monoclinic TlNbOBr4 (space group C2), under biaxial strain of +1.6% in the (010) plane by r²SCAN+rVV10 (remark: doubtful: the k-points may have missed a band edge, or a crossing of bands) → effective mass of electrons 0.92 m₀
Ca2CdTe3 (space group Immm) by DFT (PBEsol) → effective mass of electrons 0.73 m₀
Pb4ZnSe5 (space group R-3m) by r2SCAN meta-GGA → effective mass of electrons 0.21 m₀
O1-NiO2 (space group P-3m1), +1.5% uniaxial strain along [0001] by mTASK → effective mass of electrons 1.12 m₀
SrPb2SnTe4 (space group P4/mmm), +0.75% shear strain between [110] and [001] by r2SCAN meta-GGA → effective mass of electrons 0.15 m₀
monoclinic C14H12F4I2N2 (space group P21/c) by HSE06+D3 → effective mass of electrons 2.22 m₀
Mg2YSbO6 (space group R3), +1.2% shear strain between [0001] and [1-100] by r2SCAN meta-GGA → effective mass of electrons 0.46 m₀
orthorhombic Ba2HgS3 (space group Pnma) by DFT (PBEsol) → effective mass of electrons 0.28 m₀
cubic Cs2InBiBr6 (space group Fm-3m), under biaxial strain of +1% in the (001) plane by HSE06 hybrid DFT → effective mass of electrons 0.20 m₀
trigonal GaAlSb2 (space group P3m1) by HISS → effective mass of electrons 0.12 m₀
rhombohedral CsLuCl2Br2 (space group R3m) by AM05 (remark: doubtful) → effective mass of electrons 1.66 m₀
wurtzite magnesium selenide (space group P63mc) by r2SCAN meta-GGA → effective mass of electrons 0.22 m₀
Pb4CdS4Te (space group I4/m) by DFT (PBEsol) → effective mass of electrons 0.22 m₀
rhombohedral SrAsH (space group R3m), under biaxial strain of +1.5% in the (0001) plane by PBEsol+D3 → effective mass of electrons 0.36 m₀
orthorhombic carbon monoxide (space group Pnma) by HSE06+D3 → effective mass of electrons 1.43 m₀
orthorhombic Ge2SnS3 (space group Pmmn) by r2SCAN meta-GGA → effective mass of electrons 0.31 m₀